Calculated properties

| Compound | Symmetry | Theory | Remark | Calculated surface electronic gap from a semilocal exchange-correlation functional [eV] |
|---|---|---|---|---|
| Pb2MgTeO6 | Fm-3m | a search for surface states (r²SCAN) | may differ on a face or cut of like energy; the crystal distorts in a learned potential | 3.30 |
| LuAsSe | Pnma | a search for surface states (r²SCAN+rVV10, from the crystal's gap and with no slab) | with no slab calculated | 0.00 |
| Cu2HgSiSeS3 | Cm | a search for surface states (r²SCAN) | may differ on a face or cut of like energy | 0.56 |
| olivine Cd2GeO4 | - | a search for surface states (r²SCAN) | may differ on a face or cut of like energy | 1.68 |
| Bi2Zr4O11 | C2/c | a search for surface states (r²SCAN) | - | 3.24 |
| CuN3 | I41/amd | a search for surface states (r²SCAN+rVV10) | - | 1.02 |
| ordered InSb0.75P0.25 | Pmm2 | a search for surface states (r²SCAN+rVV10, from the crystal's gap and with no slab) | with no slab calculated | 0.00 |
| perovskite ZnGeO3 | Pnma | a search for surface states (r²SCAN) | may differ on a face or cut of like energy | 2.56 |
| stannite Cu2CdSnTe4 | - | a search for surface states (r²SCAN+rVV10) | a narrow gap among heavy atoms, without spin-orbit coupling | 0.18 |
| sulvanite-type Cu3VTe4 | - | a search for surface states (r²SCAN+rVV10) | - | 0.58 |
| cubic BAs | F-43m | a search for surface states (r²SCAN) | - | 0.48 |
| Ca3SnSe4 | P4/mmm | a search for surface states (r²SCAN+rVV10) | may differ on a face or cut of like energy | 0.21 |
| Ag2HgSnSeS3 | Cm | a search for surface states (r²SCAN) | may differ on a face or cut of like energy; a learned potential puts a cut that couldn't be used 0.07 J/m² lower; a narrow gap among heavy atoms, without spin-orbit coupling | 0.23 |
| Ag2HgSiTe3Se | P1 | a search for surface states (r²SCAN+rVV10) | a learned potential puts a cut that couldn't be used 0.07 J/m² lower | 0.66 |
| ZnBeGe2N4 | Pmn21 | a search for surface states (r²SCAN) | - | 2.75 |
| zinc-blende MgTe | - | a search for surface states (r²SCAN) | - | 3.10 |
| Zr4Cu2N | Fd-3m | a search for surface states (r²SCAN, from the crystal's gap and with no slab) | with no slab calculated | 0.00 |
| ZnAlAsSe | Pmn21 | a search for surface states (r²SCAN) | - | 2.04 |
| CdAlSbTe | R3m | a search for surface states (r²SCAN+rVV10) | - | 1.44 |
| CdAl4As4S | R3m | a search for surface states (r²SCAN) | - | 1.49 |
| OsSbS | P21/c | a search for surface states (r²SCAN) | may differ on a face or cut of like energy | 0.36 |
| TlYTe4 | P4/nbm | a search for surface states (r²SCAN+rVV10) | a narrow gap among heavy atoms, without spin-orbit coupling | 0.21 |
| Ag3SbTe3 | R-3 | a search for surface states (r²SCAN+rVV10) | may differ on a face or cut of like energy | 0.47 |
| CaCrO4 | I41/amd | a search for surface states (r²SCAN) | - | 2.52 |
| Ga2SnTe | I-42d | a search for surface states (r²SCAN) | may differ on a face or cut of like energy; a narrow gap among heavy atoms, without spin-orbit coupling | 0.28 |
| ordered Mg0.5Cd0.5O | R-3m | a search for surface states (r²SCAN) | - | 1.97 |
| ordered Hg0.2Cd0.8S | R3m | a search for surface states (r²SCAN+rVV10) | may differ on a face or cut of like energy | 0.92 |
| In4As3P | Pmm2 | a search for surface states (r²SCAN+rVV10) | may differ on a face or cut of like energy | 0.33 |
| Ag2InGaTe2Se2 | C2 | a search for surface states (r²SCAN+rVV10) | may differ on a face or cut of like energy | 0.65 |
| ordered MgSn0.5Si0.5As2 | I-4 | a search for surface states (r²SCAN+rVV10) | may differ on a face or cut of like energy | 1.04 |
| AgCdInS3 | I-42d | a search for surface states (r²SCAN+rVV10) | may differ on a face or cut of like energy | 0.92 |
| Ho3ScO6 | R-3 | a search for surface states (r²SCAN) | may differ on a face or cut of like energy; 4f levels left out | 3.33 |